DFT results

Q: What does transition-state theory on r²SCAN+rVV10 give for the reaction O-H* + Ru(EtCp)(NC4H4) → O-Ru(EtCp)* + pyrrole (Ru(EtCp)(NC4H4) = (ethylcyclopentadienyl)(pyrrolyl)ruthenium) on SiOCH, modeled as methylated amorphous SiO2 with 2.8 Si-CH3 and 1.4 OH per nm² (1.45 nm² cell, gas at 10 Pa) (remark: this method missed its lab check on sticking probabilities; one patch of a glass that a learned potential made; the slab may have a lower form)?
A: The log10 of the site-normalized net reaction rate in s⁻¹ at 150 °C, with competing channels neglected is -9.7, the log10 of the site-normalized net reaction rate in s⁻¹ at 250 °C, with competing channels neglected is -7.2, the log10 of the site-normalized net reaction rate in s⁻¹ at 350 °C, with competing channels neglected is -5.5 and the log10 of the site-normalized net reaction rate in s⁻¹ at 450 °C, with competing channels neglected is -4.4.